First-principles data

(311̄)-oriented Ta₂CrFeC₃ surface in Cm, monoclinic / r2SCAN / surface energy σ 1.84 J/m^2
ZnH(OH) in P2₁, monoclinic, (100) face / r²SCAN+rVV10 / surface energy σ 0.52 J/m^2
(011̄2)-oriented Y₅Zr₃N₈ surface in R3̄m, rhombohedral / r2SCAN / surface energy σ 1.32 J/m^2
(211)-oriented Li₂Cu₈Mg₂As₄S₁₃ surface in I222, orthorhombic / r2SCAN (remark: may be polar) / surface energy σ 0.48 J/m^2
(110)-oriented alpha2-Au₃Zn surface / r2SCAN / surface energy σ 0.98 J/m^2
(101)-oriented CuZn₂GaTe₄ surface in I4̄2m, tetragonal / r²SCAN+rVV10 / surface energy σ 0.58 J/m^2
(0001)-oriented WSeS surface in P321, trigonal / r²SCAN+rVV10 / surface energy σ 0.15 J/m^2
(210)-oriented Ba₂CaTeO₆ surface in Fm3̄m, cubic / r2SCAN / surface energy σ 1.27 J/m^2
(110)-oriented fluorite-type AuAl₂ surface / r2SCAN / surface energy σ 1.33 J/m^2
(001)-oriented Ti₃CO₃ surface in P2₁/m, monoclinic / r2SCAN / surface energy σ 0.84 J/m^2
(111)-oriented beta-ZrSi surface / r2SCAN / surface energy σ 1.60 J/m^2
(110)-oriented Al₂VO₄ surface in Imma, orthorhombic / r2SCAN / surface energy σ 1.17 J/m^2
(203̄)-oriented Ta₁₇C₉N₁₀ surface in C2/m, monoclinic / r2SCAN / surface energy σ 1.58 J/m^2
(101)-oriented Sc₄O₅ surface in I4/m, tetragonal / r2SCAN / surface energy σ 1.50 J/m^2
(202̄3)-oriented Zr₂Fe₃Ni surface in P6₃/mmc, hexagonal / r2SCAN / surface energy σ 2.36 J/m^2
(001)-oriented CsLaIr₄Ge₂Si₂ surface in P4mm, tetragonal / r2SCAN / surface energy σ 0.34 J/m^2
LiCu2SbS4 in I-42m, (213) surface / r²SCAN+rVV10 (remark: may be polar) / surface energy σ 0.56 J/m^2
(310)-oriented MnGe₂O₆ surface in Pbcn, orthorhombic / r2SCAN / surface energy σ 1.29 J/m^2
(11̄1)-oriented HfZrO₄ surface in P1̄, triclinic / r2SCAN / surface energy σ 1.20 J/m^2
Ta2CuGeSi2As in P4/nmm, (001) surface / r2SCAN / surface energy σ 0.94 J/m^2
alpha-SnS in Pnma, (011) surface / r2SCAN / surface energy σ 0.26 J/m^2
(010)-oriented V₂Si₄O₁₃ surface in P1, triclinic / r2SCAN (remark: may be polar) / surface energy σ 1.24 J/m^2
(101)-oriented LaNiSi surface in I4₁md, tetragonal, non-spin-polarized / r2SCAN / surface energy σ 1.33 J/m^2
(0001)-oriented Cs₂Pt₂In surface in P3̄m1, trigonal / r²SCAN+rVV10 / surface energy σ 0.10 J/m^2